Calculated properties

[PBEsol] LuGaO₃ (R3̄c): ρ = 9.045 g/cm3, average nearest-neighbour interatomic distance = 2.003 Å, cell length a = 5.402 Å, cell length c = 12.76 Å, mean separation ⟨d⟩ between lutetium and its 3 closest neighbors = 2.157 Å; vs lab value: LuGaO3 (phase not stated): density 8.8 g/cm³
[r2SCAN] YInAl₆N₈ (Pm), neutral nitrogen vacancy (site 2 of 8), supercell of 32 atoms: average outward movement of the atoms coordinating the defect site = 0.031 Å, maximum atomic displacement in the host lattice = 0.142 Å
[r2SCAN] LuScNb₂O₈ (P2): directionally averaged hole effective mass (harmonic mean) = 2.323 m_e
[rVV10] AlSbSe₄ (C2/m), neutral selenium vacancy (next to 2 Al and 1 Sb), 36-atom supercell, elemental reference states: defect formation energy = 0.03 eV
[r²SCAN+D4] Ag₂SO₃ (P2₁/c), (001)-oriented surface, slab thickness = 9.4 Å: E_vac − E_CBM = 3.28 eV
[PBEsol] Ta₅Rh₄Pt (P4/mmm), (101)-oriented surface, slab thickness = 8.4 Å: average DOS within approximately ±0.2 eV of the Fermi level = 0.835 states/eV per atom
[HSE06+D3(BJ)] HfVS4 (P-3m1), Sb substituting for Hf, 1 in 6 (remark: doubtful: it includes the strain energy of another functional's geometry): ΔE_sub = 5.53 eV
[HSE06] Cd3HgTe4 (P3m1), (11-20) surface, 9.2 Å film: calculated minimum direct band gap = 2.081 eV; vs lab value: Cd0.75Hg0.25Te (alloy, F-43m): optical gap 1.03 eV (film, electrodeposited, annealed at 300 C, optical absorption)
[PBEsol] Cu3SbS4 (Pmn21), Li substituting for Cu (site 1 of 2), 1 in 12: average DOS within approximately ±0.4 eV of the Fermi level = 0.282 states/eV per atom
[HSE06] PbReF₆ (R3̄), neutral rhenium self-interstitial, 32-atom supercell, elemental reference states (remark: doubtful: it includes the strain energy of another functional's geometry): defect formation energy = 4.45 eV
[PBEsol+DMFT] Rh₃Ni₅ (Cmmm): largest persistent d-electron local moment in the paramagnet = 0.270 μ_B, maximum instantaneous local moment of a d shell = 1.273 μ_B, mass enhancement m*/m = 1.661
[r2SCAN] Nb₅Mo (Cmmm), (010)-oriented surface, slab thickness = 6.8 Å: work function = 4.61 eV
[r2SCAN] Ru₅Rh (C2/m), (001)-oriented surface, slab thickness = 8.5 Å: E_surf = 2.60 J m⁻²
[HSE06] 2H-ScCuO₂ (P6₃/mmc), iridium replacing scandium, 1/8 substitution: ΔE_sub = 8.04 eV
[PBEsol] NbWB (Cmcm), (001)-oriented surface, slab thickness = 7.9 Å: average DOS within approximately ±0.2 eV of the Fermi level = 0.671 states/eV per atom
[PET-MAD-S 1.6+D3(BJ) (machine-learned potential)] PoBiBr (P3m1): average volume per atom = 35.3 Å3/atom
[PBEsol] V₄ZnC₂S (P6̄m2), neutral carbon-on-sulfur antisite, 32-atom supercell, elemental reference states: defect formation energy = 1.44 eV
[PBEsol] Cd₄Hg₄Se₂TeS₅ (Cm): calculated VBM–CBM gap = 0.00 eV
[r²SCAN+D3(BJ)] Ta₂Pt₃S₂Se₈ (C2/m): cell length a = 22.23 Å, b-axis lattice constant = 3.584 Å, cell length c = 8.370 Å, ρ = 8.505 g/cm3, average nearest-neighbour interatomic distance = 2.483 Å, β angle of the conventional unit cell = 105.9 deg
[MACE-MPA-0 (machine-learned potential)] Ag₁₂SnGeS₂O₁₆ (I4̄m2): average volume per atom = 15.0 Å3/atom
[PET-OMat-S+D3(BJ) (machine-learned potential)] Hg2ZnCd3S2Se4 (P1): average volume per atom = 26.6 Å3/atom
[WC] Al₅As₃Se₃ (Pm), neutral hydrogen interstitial, 33-atom supercell, elemental reference states (remark: doubtful: it includes the strain energy of another functional's geometry): defect formation energy = 0.99 eV
[PBEsol] Hf₂Co₅B₄ (Fmmm), ruthenium replacing cobalt (site 1 of 3), 1/15 substitution: ΔE_sub = 0.79 eV
[r2SCAN] CsRbAuP (Ama2): Debye temperature (elastic) = 113.7 K